Computed values

| Compound | System | Method | Remark | Bond dissociation energy at 0 K [eV] |
|---|---|---|---|---|
| gas-phase dissociation NEtMe → CH3NCHCH3 + H | parent molecule: ethylmethylaminyl radical | r2SCAN-D4//ωB97X-D3(BJ) | not checked against measurements | 1.42 |
| gas-phase RhI(CO)3 fragmentation yielding RhI(CO)2 and CO | - | PBE0-D3(BJ)//ωB97X-D3(BJ) | not checked against measurements | 1.52 |
| gas-phase dissociation Hf(NMe2)(OEt) → Hf(NMe2) + OEt | - | B2GP-PLYP-D3(BJ)//ωB97X-D3(BJ) | not checked against measurements; a structure keeps a stray imaginary mode | 5.27 |
| cleavage of the C6F5–F bond in gas-phase C6F6 | parent molecule: hexafluorobenzene | B2GP-PLYP-D3(BJ)//ωB97X-D3(BJ) | not checked against measurements | 5.21 |